[rev-vdW-DF2//r2SCAN+rVV10] amorphous AlF3, reaction Al(hfac)2* + F* → Al vacancy + AlF(hfac)2(g) at a top Al atom (originally bonded to 5 F), 1.39 nm² cell (remark: not checked against measurements; crowded by its periodic images; one site of one small amorphous model): desorption energy of the etch product = 3.23 eV
[ωB97M-V//r2SCAN+rVV10] bare α-Al2O3(0001), reaction Al(OCH3)3* + 3 H* (on O) → Al vacancy holding 3 H + Al(OCH3)3(g) at a top Al atom (originally bonded to 3 O), 1.37 nm² cell (remark: not checked against measurements): desorption energy of the etch product = 6.27 eV
[rev-vdW-DF2//r2SCAN+rVV10] (111) BaF2, reaction Ba(acac)* + F* → Ba vacancy + BaF(acac)(g) at a top Ba atom (originally bonded to 7 F), 1.48 nm² cell (remark: not checked against measurements): desorption energy of the etch product = 4.91 eV
[rev-vdW-DF2//r2SCAN+rVV10] (10-14) MgCl2, reaction Mg(N2H4)2* + 2 Cl* → Mg vacancy + MgCl2(N2H4)2(g) at a top Mg atom (originally bonded to 5 Cl), 1.56 nm² cell (remark: not checked against measurements): desorption energy of the etch product = 3.08 eV
[ωB97M-V//r2SCAN+rVV10] fluorinated (10-10)-oriented wurtzite ZnO, fluorine areal density 11.9×10¹⁴ cm⁻², reaction Zn(THF)2* + 2 F* → Zn vacancy + ZnF2(THF)2(g) at a top Zn atom (originally bonded to 4 F and 1 O), 1.34 nm² cell (remark: not checked against measurements; the surface is metastable, as it has a lower form): desorption energy of the etch product = 3.30 eV
[ωB97M-V//r2SCAN+rVV10] (111) CdF2, reaction Cd(CH3)* + F* → Cd vacancy + CdF(CH3)(g) at a top Cd atom (originally bonded to 7 F), 1.50 nm² cell (remark: not checked against measurements; a state may be metastable): desorption energy of the etch product = 3.03 eV
[RPBE//r2SCAN+rVV10] (10-10) LaCl3, reaction La(PMe3)2* + 3 Cl* → La vacancy + LaCl3(PMe3)2(g) at a top La atom (originally bonded to 8 Cl), 1.96 nm² cell (remark: not checked against measurements; a state may be metastable): desorption energy of the etch product = 0.19 eV
[ωB97M-V//r2SCAN+rVV10] fluorinated β-Ga2O3(010) with 11.6 F/nm², reaction Ga(CO)* + 3 F* → Ga vacancy + GaF3(CO)(g) at a top Ga atom (originally bonded to 3 F and 2 O), 1.37 nm² cell (remark: not checked against measurements; the surface is metastable, as it has a lower form): desorption energy of the etch product = 5.10 eV
[r2SCAN+rVV10] (001) SnF4, reaction Sn(Me2amd)* + 3 F* → Sn vacancy + SnF3(Me2amd)(g) (Me2amd = N,N'-dimethylacetamidinate) at a top Sn atom (originally bonded to 6 F), 1.65 nm² cell (remark: not checked against measurements): desorption energy of the etch product = 4.69 eV
[r2SCAN+rVV10] fluorinated Y2O3(111) surface of the bixbyite phase at a F coverage of 3.1 nm⁻², reaction Y(acac)* + 2 F* → Y vacancy + YF2(acac)(g) at a top Y atom (originally bonded to 3 O and 3 F), 1.94 nm² cell (remark: not checked against measurements; a state may be metastable): desorption energy of the etch product = 7.63 eV
[RPBE//r2SCAN+rVV10] (001) CuCl2, reaction Cu(CH3)* + Cl* → Cu vacancy + CuCl(CH3)(g) at a top Cu atom (originally bonded to 4 Cl), 1.67 nm² cell (remark: not checked against measurements; a lower magnetic state may exist; a state may be metastable; an electron also moves, which the equation doesn't show; its electronic state is in doubt): desorption energy of the etch product = 1.36 eV
[RPBE//r2SCAN+rVV10] (01-12) surface of GaF3 with one extra GaF3 unit, reaction Ga(acac)* + 2 F* → GaF2(acac)(g) at the added Ga atom (originally bonded to 6 F), 2.01 nm² cell (remark: not checked against measurements): desorption energy of the etch product = -0.25 eV